Simulation summary

Q: What does SevenNet-l3i5 (machine-learned potential) give for ordered Mg₀.₂Zn₀.₈Se₀.₄Te₀.₆ (R3m, rhombohedral) (uniaxially strained by +1% along [11̄00]) (remark: without LO-TO splitting)?
A: The highest zone-center phonon is 262 cm-1.

Q: What does DFT-PBEsol give for Zr₂VN₃ (Amm2, orthorhombic)?
A: The density of states within about 0.2 eV of the Fermi level is 0.584 states/eV per atom, the shear modulus (Hill average) is 150.6 GPa, the Young's modulus (Hill average) is 378.9 GPa, the Drude plasma energy (mean over directions) is 3.364 eV, the resistivity times mean free path, ρλ (mean over directions) is 14.37 10⁻¹⁶ Ω m² and the Poisson's ratio (Hill average) is 0.258.

Q: What does r2SCAN0 give for CsNO₃ (Pmmn, orthorhombic) (under biaxial strain of +2% in the (100) plane)?
A: The calculated smallest direct gap is 6.337 eV.

Q: What does r2SCAN+rVV10 give for MoSe3 (Pnma)?
A: The calculated smallest direct gap is 0.458 eV.